Computed values

With r²SCAN, we obtain for InZr4N [No. 10] a resistivity times mean free path along worst axis of 38.9 ×10⁻¹⁶ Ω m². Calculations on Cu4YP3 [No. 129] with r²SCAN yield a resistivity times mean free path along worst axis of 39.5 ×10⁻¹⁶ Ω m². Calculations on NiCa2IO6 [No. 14] with r2SCAN+U yield a resistivity times mean free path along worst axis of 160 ×10⁻¹⁶ Ω m² and a spin polarisation of current of 21 %. With r²SCAN, we obtain for Pt5Rh6Ni [No. 71] a resistivity times mean free path along worst axis of 6.13 ×10⁻¹⁶ Ω m² and a spin polarisation of current of -31 %. With r²SCAN, we obtain for AgNi3Sr2Sb4 [No. 115] a resistivity times mean free path along worst axis of 27.4 ×10⁻¹⁶ Ω m². With r²SCAN, we obtain for MgScB4 [No. 71] a resistivity times mean free path along worst axis of 37.3 ×10⁻¹⁶ Ω m². Calculations on W2N3 [No. 144] with r²SCAN yield a resistivity times mean free path along worst axis of 438 ×10⁻¹⁶ Ω m². With r²SCAN, we obtain for PdRh6Fe [No. 123] a resistivity times mean free path along worst axis of 10.6 ×10⁻¹⁶ Ω m². Calculations on Pd12ZrMg3 [No. 123] with r²SCAN yield a resistivity times mean free path along worst axis of 23.3 ×10⁻¹⁶ Ω m². With r²SCAN, we obtain for Au4Ag4Cu [No. 139] a resistivity times mean free path along worst axis of 11.1 ×10⁻¹⁶ Ω m². With r²SCAN, we obtain for Cr4Ni15Zn [P4/mmm] a resistivity times mean free path along worst axis of 27.3 ×10⁻¹⁶ Ω m² and a spin polarisation of current of 16 %. Calculations on ZnIr2Ba [No. 166] with r²SCAN yield a resistivity times mean free path along worst axis of 215 ×10⁻¹⁶ Ω m². With r²SCAN, we obtain for Co2Mg3La9 [No. 164] a resistivity times mean free path along worst axis of 19.6 ×10⁻¹⁶ Ω m² and a spin polarisation of current of -24 %. Calculations on CoTh2B10 [No. 55] with r²SCAN yield a resistivity times mean free path along worst axis of 37.3 ×10⁻¹⁶ Ω m². Calculations on Ba2InBiSb [P21/m] with r2SCAN+rVV10 yield a resistivity times mean free path along worst axis of 483 ×10⁻¹⁶ Ω m². With r²SCAN, we obtain for Pt2Pd3 [No. 139] a resistivity times mean free path along worst axis of 6.66 ×10⁻¹⁶ Ω m² and a spin polarisation of current of -5 %. Calculations on AuPd2La6 [No. 71] with r²SCAN yield a resistivity times mean free path along worst axis of 36.6 ×10⁻¹⁶ Ω m². With r²SCAN, we obtain for Zn5PtY6 [No. 65] a resistivity times mean free path along worst axis of 21.7 ×10⁻¹⁶ Ω m². Calculations on Ca3TlI8 [No. 166] with r2SCAN+rVV10 yield a resistivity times mean free path along worst axis of 146 ×10⁻¹⁶ Ω m². With r²SCAN, we obtain for Zn3Ni2Sc [No. 191] a resistivity times mean free path along worst axis of 10.6 ×10⁻¹⁶ Ω m². With r²SCAN, we obtain for ordered PtGa0.75Al0.25 [No. 146] a resistivity times mean free path along worst axis of 29.2 ×10⁻¹⁶ Ω m². With r²SCAN, we obtain for Cu2Rh2La3Ge2Si2 [No. 71] a resistivity times mean free path along worst axis of 22.9 ×10⁻¹⁶ Ω m². Calculations on Al2NiFe [No. 123] with r²SCAN yield a resistivity times mean free path along worst axis of 25.7 ×10⁻¹⁶ Ω m². Calculations on SnPd3Ba [No. 74] with r²SCAN yield a resistivity times mean free path along worst axis of 24.0 ×10⁻¹⁶ Ω m². With r²SCAN, we obtain for AlGa2Y2 [No. 127] a resistivity times mean free path along worst axis of 19.2 ×10⁻¹⁶ Ω m². Calculations on Ir3Tm5 [No. 193] with r²SCAN yield a resistivity times mean free path along worst axis of 33.1 ×10⁻¹⁶ Ω m². Calculations on Al3IrHf3Ge2 [No. 189] with r²SCAN yield a resistivity times mean free path along worst axis of 29.1 ×10⁻¹⁶ Ω m² and a spin polarisation of current of -11 %. With r²SCAN, we obtain for PrPdSb [P63/mmc] a resistivity times mean free path along worst axis of 111 ×10⁻¹⁶ Ω m². With r²SCAN, we obtain for CrW2V5 [No. 139] a resistivity times mean free path along worst axis of 6.18 ×10⁻¹⁶ Ω m². Calculations on InRhMg3 [No. 12] with r²SCAN yield a resistivity times mean free path along worst axis of 21.6 ×10⁻¹⁶ Ω m². Calculations on In5FeHf [No. 123] with r²SCAN yield a resistivity times mean free path along worst axis of 23.6 ×10⁻¹⁶ Ω m². Calculations on Zn4AuAg3Sr2 [No. 115] with r²SCAN yield a resistivity times mean free path along worst axis of 22.3 ×10⁻¹⁶ Ω m².